DFT results

## the gas-phase protolysis W((CH3)3CN)2(N(CH3)2)2 + CH3OH → W((CH3)3CN)2(N(CH3)2)(CH3O) + HN(CH3)2
ωB97X-D3(BJ) results
W-O distance (new bond in the first product): 1.91 Å
W-O Mayer bond order (new bond in the first product): 0.99
Hirshfeld charge on the W in the first product: 0.68 e
H-N distance (new bond in the second product): 1.01 Å
H-N Mayer bond order (new bond in the second product): 0.98